## the gas-phase ligand exchange Ti(CH3)Cl3 + Al(CH3)3 → Ti(CH3)2Cl2 + Al(CH3)2Cl
PBE0-D3(BJ)//ωB97X-D3(BJ) results
remark: not checked against measurements
enthalpy change from reactants to products at 298 K: 3.9 kJ mol⁻¹

## the gas-phase abstraction SnCl2 + SiH3 → SnCl + SiH3Cl
CCSD(T)//ωB97X-D3(BJ) results
enthalpy change from reactants to products at 298 K: -55.4 kJ mol⁻¹

## the gas-phase protolysis Pt(MeCp)(CH3)3 + HCl → Pt(MeCp)(CH3)2Cl + CH4
r²SCAN-D4//ωB97X-D3(BJ) results
remark: the same calculation in ωB97M-V missed its lab check on transition metals' reaction enthalpies
enthalpy change from reactants to products at 298 K: -80.8 kJ mol⁻¹

## gas-phase reaction cyclo[CH(SiI3)CHCHCHCH] → Cp + SiI3
PBE0-D3(BJ) results
remark: not checked against measurements
molar enthalpy of reaction at 298 K: 268.7 kJ mol⁻¹
entropy of reaction at 298 K and 1 bar: 199 J/(mol K)